According to RPA@PBEsol, Fe₂Co₂PtNi (P4/mmm) (remark: doubtful: it includes the strain energy of another functional's geometry) has an energy of formation of -0.09 eV per atom.
At the hybrid DFT (HSE06) level, Rb₂AuI (Fm3̄m) shows an energy of formation of -0.92 eV per atom.
According to hybrid DFT (HSE06), TiTaC (P2₁/m) has an energy of formation of -0.77 eV per atom.
At the hybrid DFT (HSE06) level, Sr2ZnO2Br2 (C2/m) (remark: doubtful: it includes the strain energy of another functional's geometry) shows an energy of formation of -2.28 eV per atom.
At the DFT (r2SCAN) level, SnTaNbS₅O (Cm) shows an energy of formation of -1.12 eV per atom.
At the r²SCAN+rVV10 level, Hf₃S₅Te (P31m) shows an energy of formation of -1.72 eV per atom.
At the DFT (r2SCAN) level, HfZrMoTe₆ (P3m1) (remark: doubtful: it includes the strain energy of another functional's geometry) shows an energy of formation of -0.67 eV per atom.
At the DFT-PBEsol level, InAlSe₃ (Cc) shows an energy of formation of -0.65 eV per atom.
According to hybrid DFT (HSE06), ordered In₀.₈₇₅Al₀.₁₂₅P (F4̄3m) has an energy of formation of -0.37 eV per atom.
According to DFT (LDA), Ta2Si (P63/mmc) has an energy of formation of -0.25 eV per atom. Measurements on Ta2Si (I4/mcm) find a formation enthalpy of -30 kcal/mol (298 K).
According to DFT-PBEsol, Sr₄SnPbO₈ (C2/m) has an energy of formation of -2.28 eV per atom.
At the DFT (r2SCAN) level, BaSrScAsO₆ (F4̄3m) shows an energy of formation of -2.85 eV per atom.
According to PET-OMAD-S (machine-learned potential), SrPtZn₂Si (I4mm) has an energy of formation of -0.54 eV per atom.
According to hybrid DFT (HSE06), ordered Cd₀.₆Hg₀.₄S₀.₈Te₀.₂ (R3m) (remark: doubtful: it includes the strain energy of another functional's geometry) has an energy of formation of -0.50 eV per atom.
According to rev-vdW-DF2, wurtzite HgS (P6₃mc) has an energy of formation of -0.17 eV per atom. In experiments on HgS (phase not stated), the formation enthalpy is -58.2 kJ/mol, or -0.302 eV/atom (298 K).
At the hybrid DFT (HSE06) level, Ba₂HgO₂Br₂ (C2/m) shows an energy of formation of -2.10 eV per atom.
According to r²SCAN+SOC, Hf₂MoN (Immm) has an energy of formation of -0.69 eV per atom.
At the PET-OMat-S (machine-learned potential) level, ZrSc₅C₃ (Cm) shows an energy of formation of -0.51 eV per atom.
At the TM level, MgHg₂Se₂Te (Imm2) (remark: doubtful: it includes the strain energy of another functional's geometry) shows an energy of formation of -0.40 eV per atom.
According to DFT (r2SCAN), CdSnAsSb (Cc) has an energy of formation of -0.14 eV per atom.
According to DFT (LDA), RbLiCdS₂ (P3m1) has an energy of formation of -1.13 eV per atom.
At the BEEF-vdW level, WNbRuCu (P2/m) shows an energy of formation of 0.10 eV per atom.
According to RPA@PBEsol, ZrTaFe2 (P4/mmm) (remark: doubtful: it includes the strain energy of another functional's geometry) has an energy of formation of -0.14 eV per atom.
According to hybrid DFT (HSE06), TiAu₂Zn (Fm3̄m) (remark: doubtful: it includes the strain energy of another functional's geometry) has an energy of formation of -0.36 eV per atom.
According to DFT-PBEsol, KCdSbBrCl5 (P1) has an energy of formation of -1.23 eV per atom.
According to hybrid DFT (HSE06), HfV2Al2In2 (Imm2) has an energy of formation of -0.13 eV per atom.
At the hybrid DFT (HSE06) level, Al₂Cu (C2/m) (remark: doubtful: it includes the strain energy of another functional's geometry) shows an energy of formation of -0.07 eV per atom. When Al2Cu (I4/mcm) is measured, the formation enthalpy is -9.75 kcal/mol (298 K).
At the PET-OMAD-S (machine-learned potential) level, MgBe₃Se₃Te (Pmm2) shows an energy of formation of -0.75 eV per atom.
According to r²SCAN+SOC, ordered Sr₀.₅Ca₀.₅S₃ (P4̄) has an energy of formation of -1.16 eV per atom.
According to DFT-PBEsol, ordered Cd₀.₅Hg₀.₅BeTe₂ (P3m1) has an energy of formation of -0.21 eV per atom.
At the RPA@r²SCAN level, WTiSi₂C₄ (P3m1) shows an energy of formation of 0.04 eV per atom.
According to PET-MAD-S 1.6 (machine-learned potential), K₂AuBr₃Cl (Amm2) has an energy of formation of -1.38 eV per atom.